Calculated properties

Ba₃Tm₄O₉ in R32 | DD-r2SCANH (remark: 4f levels left out) | minimum direct energy gap less the fundamental gap with the dielectric-dependent hybrid DD-r²SCANH 0.00 eV